DFT results

r2SCAN+U gives BaHo₂NiO₅ [#71] (temperature: 300) a Γ_4ph/Γ_total of heat-carrying phonons at room temperature (r2SCAN+U, BTE) of 10.2 % and a MFP above which phonons contribute half of κL at room temperature from the Boltzmann transport equation with r²SCAN+U of 10.7 nm.

r2SCAN+U gives Dy₂MgO₆Re [#14] (temperature: 300) a Γ_4ph/Γ_total of heat-carrying phonons at room temperature (r2SCAN+U, BTE) of 12.0 % and a MFP above which phonons contribute half of κL at room temperature from the Boltzmann transport equation with r²SCAN+U of 56.7 nm.

r2SCAN+U gives CuGd₃O₆ [#2] (temperature: 300, grain: 20) a Γ_4ph/Γ_total of heat-carrying phonons at room temperature (r2SCAN+U, BTE) of 12.4 % and a MFP above which phonons contribute half of κL at room temperature from the Boltzmann transport equation with r²SCAN+U of 19.9 nm.

r2SCAN+U predicts that O₄Ti₂V [#12] (temperature: 300) has a Γ_4ph/Γ_total of heat-carrying phonons at room temperature (r2SCAN+U, BTE) of 3.3 % and a MFP above which phonons contribute half of κL at room temperature from the Boltzmann transport equation with r²SCAN+U of 42.4 nm.

r2SCAN+U+rVV10 predicts that Br₆Sr₂V [#12] (temperature: 300) has a Γ_4ph/Γ_total of heat-carrying phonons at room temperature (r2SCAN+U, BTE) of 10.0 % and a MFP above which phonons contribute half of κL at room temperature from the Boltzmann transport equation with r²SCAN+U of 23.9 nm.

r2SCAN+U gives O₄V₂Zr [#65] (temperature: 300) a Γ_4ph/Γ_total of heat-carrying phonons at room temperature (r2SCAN+U, BTE) of 7.0 % and a MFP above which phonons contribute half of κL at room temperature from the Boltzmann transport equation with r²SCAN+U of 40.9 nm.

r2SCAN+U gives O₆SrV₂ [#62] a Γ_4ph/Γ_total of heat-carrying phonons at room temperature (r2SCAN+U, BTE) of 6.6 %.

r2SCAN+U predicts that La₂MgO₆Zr [#14] has a Γ_4ph/Γ_total of heat-carrying phonons at room temperature (r2SCAN+U, BTE) of 5.7 %.

r2SCAN+U gives pseudobrookite-type Al₂O₅Ti a Γ_4ph/Γ_total of heat-carrying phonons at room temperature (r2SCAN+U, BTE) of 8.1 %.

r2SCAN+U predicts that MgFeCrO4 [P4122] (temperature: 300) has a Γ_4ph/Γ_total of heat-carrying phonons at room temperature (r2SCAN+U, BTE) of 2.3 % and a MFP above which phonons contribute half of κL at room temperature from the Boltzmann transport equation with r²SCAN+U of 156.9 nm.

r2SCAN+U predicts that double perovskite Ba₂NiO₆W (temperature: 300) has a Γ_4ph/Γ_total of heat-carrying phonons at room temperature (r2SCAN+U, BTE) of 6.8 % and a MFP above which phonons contribute half of κL at room temperature from the Boltzmann transport equation with r²SCAN+U of 26.8 nm.

r2SCAN+U gives CaCoF₆ [#148] (temperature: 300, grain: 20) a Γ_4ph/Γ_total of heat-carrying phonons at room temperature (r2SCAN+U, BTE) of 27.2 % and a MFP above which phonons contribute half of κL at room temperature from the Boltzmann transport equation with r²SCAN+U of 13.0 nm.

r2SCAN+U gives F₂O₉Pb₂Ti₄ [#12] a Γ_4ph/Γ_total of heat-carrying phonons at room temperature (r2SCAN+U, BTE) of 16.2 %.

r2SCAN+U gives Ca₂Ni₃O₈ [#12] a Γ_4ph/Γ_total of heat-carrying phonons at room temperature (r2SCAN+U, BTE) of 2.5 %.

r2SCAN+U predicts that Ag₂O₇Ra₄ [#14] has a Γ_4ph/Γ_total of heat-carrying phonons at room temperature (r2SCAN+U, BTE) of 10.0 %.

r2SCAN+U gives CaO₂V [#227] (temperature: 300) a Γ_4ph/Γ_total of heat-carrying phonons at room temperature (r2SCAN+U, BTE) of 3.7 % and a MFP above which phonons contribute half of κL at room temperature from the Boltzmann transport equation with r²SCAN+U of 205.9 nm.

r2SCAN+U+rVV10 predicts that BiCo₄Cu₃O₁₂ [#204] has a Γ_4ph/Γ_total of heat-carrying phonons at room temperature (r2SCAN+U, BTE) of 8.0 % and a MFP above which phonons contribute half of κL at room temperature from the Boltzmann transport equation with r²SCAN+U of 88.0 nm.

r2SCAN+U+rVV10 predicts that Ca2V3O8 [C2/m] has a Γ_4ph/Γ_total of heat-carrying phonons at room temperature (r2SCAN+U, BTE) of 4.7 %, a MFP above which phonons contribute half of κL at room temperature from the Boltzmann transport equation with r²SCAN+U of 35.6 nm and a normalized lattice thermal conductivity κL/κL,bulk for 50 nm grains at room temperature (r2SCAN+U with dispersion) of 59.4 %.

r2SCAN+U+rVV10 gives Co₄O₉Ta₂ [#165] a Γ_4ph/Γ_total of heat-carrying phonons at room temperature (r2SCAN+U, BTE) of 6.2 %, a MFP above which phonons contribute half of κL at room temperature from the Boltzmann transport equation with r²SCAN+U of 55.2 nm and an isotope effect (κ_pure − κ_nat)/κ_nat on the lattice thermal conductivity at room temperature (r2SCAN+U with dispersion) of 0.41 %.

r2SCAN+U predicts that delafossite CuGaO₂ has a Γ_4ph/Γ_total of heat-carrying phonons at room temperature (r2SCAN+U, BTE) of 13.9 %.

r2SCAN+U+rVV10 predicts that Sr2VCl6 [C2/m] has a Γ_4ph/Γ_total of heat-carrying phonons at room temperature (r2SCAN+U, BTE) of 9.0 % and a MFP above which phonons contribute half of κL at room temperature from the Boltzmann transport equation with r²SCAN+U of 26.0 nm.

r2SCAN+U gives inverse spinel Fe₂NiO₄ [#91] (temperature: 300) a Γ_4ph/Γ_total of heat-carrying phonons at room temperature (r2SCAN+U, BTE) of 3.5 %, a MFP above which phonons contribute half of κL at room temperature from the Boltzmann transport equation with r²SCAN+U of 223.0 nm and a Δκ_lat/κ_lat on full isotopic enrichment of every element (r2SCAN+U, 300 K) of 0.9 %.

r2SCAN+U gives Ni3V2O8 [Cmce] (temperature: 300) a Γ_4ph/Γ_total of heat-carrying phonons at room temperature (r2SCAN+U, BTE) of 3.0 % and a MFP above which phonons contribute half of κL at room temperature from the Boltzmann transport equation with r²SCAN+U of 79.9 nm.

r2SCAN+U predicts that BaGa₂O₉P₂ [#5] has a Γ_4ph/Γ_total of heat-carrying phonons at room temperature (r2SCAN+U, BTE) of 8.5 %.

r2SCAN+U gives CuO₂Rb [#63] a Γ_4ph/Γ_total of heat-carrying phonons at room temperature (r2SCAN+U, BTE) of 17.9 %.

r2SCAN+U predicts that wolframite-type MgWO4 [P2/c] has a Γ_4ph/Γ_total of heat-carrying phonons at room temperature (r2SCAN+U, BTE) of 3.9 %.

r2SCAN+U predicts that CeFO₄V [#12] has a Γ_4ph/Γ_total of heat-carrying phonons at room temperature (r2SCAN+U, BTE) of 34.2 %.

r2SCAN+U predicts that Mg₅Na₂O₁₄Si₄ [#2] has a Γ_4ph/Γ_total of heat-carrying phonons at room temperature (r2SCAN+U, BTE) of 18.2 %.

r2SCAN+U gives O₆Pt₃Zn [#65] a Γ_4ph/Γ_total of heat-carrying phonons at room temperature (r2SCAN+U, BTE) of 10.9 % and a Δκ_lat/κ_lat on full isotopic enrichment of every element (r2SCAN+U, 300 K) of 1.58 %.

r2SCAN+U gives rhombohedral BiFeO3 [R3c] (temperature: 300) a Γ_4ph/Γ_total of heat-carrying phonons at room temperature (r2SCAN+U, BTE) of 14.0 % and a MFP above which phonons contribute half of κL at room temperature from the Boltzmann transport equation with r²SCAN+U of 44.9 nm.

r2SCAN+U gives NiO₆TeTi [#149] (temperature: 300) a Γ_4ph/Γ_total of heat-carrying phonons at room temperature (r2SCAN+U, BTE) of 5.6 % and a MFP above which phonons contribute half of κL at room temperature from the Boltzmann transport equation with r²SCAN+U of 34.7 nm.

r2SCAN+U gives Ga₂P₄Sr₃ [#15] a Γ_4ph/Γ_total of heat-carrying phonons at room temperature (r2SCAN+U, BTE) of 10.7 %.